Simulation summary

r2SCAN on HSE06 geometries predicts that Sn on P's site in zinc-blende GaP [F-43m] (charge 0, spin 1/2, about C1 symmetry, nucleus: P with 4 Ga at 2.35 to 2.37 Å, 3.84 Å from the atom with the most spin) (remark: the isotropic part lacks core polarization) has a ³¹P Fermi contact hyperfine constant of 43.1 MHz and an axial hyperfine parameter b of phosphorus-31 (with A∥ = a + 2b) of 16.8 MHz.

hybrid DFT (HSE06) gives the Ga_P defect in zinc-blende indium(III) phosphide (charge -1, spin 1/2, about C1 symmetry, nucleus: P with 4 In at 2.55 to 2.62 Å, 4.09 Å from the atom with the most spin) (remark: the isotropic part lacks core polarization) a ³¹P Fermi contact hyperfine constant of 78.4 MHz and an axial hyperfine parameter b of phosphorus-31 (with A∥ = a + 2b) of 17.4 MHz.